First-principles data

orthorhombic Pb2HfTiO6 [Imm2], at 12 GPa
functional: r²SCAN
remark: without LO-TO splitting
maximum zone-center phonon frequency (no LO-TO splitting): 877 cm-1

monoclinic Rb2HfCl2I4 [C2/m], -0.5% strain applied along the [100] axis
functional: HSEsol
remark: without LO-TO splitting
maximum zone-center phonon frequency (no LO-TO splitting): 299 cm-1

hexagonal F [P6_3/m], at 2 GPa
functional: HSE06+D3
remark: without LO-TO splitting
maximum zone-center phonon frequency (no LO-TO splitting): 1105 cm-1

MgPt5 [Cmmm], +1.5% uniaxial strain along [100]
functional: r²SCAN
remark: without LO-TO splitting
maximum zone-center phonon frequency (no LO-TO splitting): 287 cm-1